Simulation summary

Formula  Space group  System  Functional  Surface energy [J/m²]
CaSc₂O₄ (calcium scandium oxide)  Pnma  (302) surface  DFT (r2SCAN)  1.41
Ti6Ir7Ga16  Fm-3m  (110) surface  DFT (r2SCAN)  1.36
Ta4CoBe  I422  (112) surface, no spin  DFT (r2SCAN)  2.89
AgMg₂GaSe₄ (silver magnesium gallium selenide)  I4̄2m  (101) surface  DFT (r2SCAN)  0.52
intermetallic Ni₃Ir₂ (112)  C2/m  -  DFT (r2SCAN)  2.21
Ca4Sb2Te  Fd-3m  (100) surface  r²SCAN+rVV10  0.63
La2IrGa  P21/m  (10-1) surface  r²SCAN+rVV10  0.84
PrOS  Cmce  (100) surface  DFT (r2SCAN)  0.74
intermetallic Mg₂ZrIr₃ (010)  Cmmm  -  DFT (r2SCAN)  2.06
intermetallic MnNi₆Zn (110)  P4/mmm  -  DFT (r2SCAN)  2.30
intermetallic MoCo (0001)  R3̄m  -  DFT (r2SCAN)  2.75
intermetallic Er₃Mn₂Co₇ (011̄5)  R3̄m  -  DFT (r2SCAN)  1.91
MnGe₂Se₄ (201)  C2/m  -  r²SCAN+rVV10  0.30
MnPd15Se32  P-1  (1-11) surface  DFT (r2SCAN)  0.57
Zr₅CuSb₃ (zirconium copper antimonide)  P6₃/mcm  (101̄0) surface  DFT (r2SCAN)  1.24
Ag2CdSnSe3S  P1  (011) surface  r²SCAN+rVV10  0.46